| compound | space group | method | computed direct gap E_g^dir [eV] |
|---|---|---|---|
| Bi6WO12 | #148 | HSE06 | 3.67 |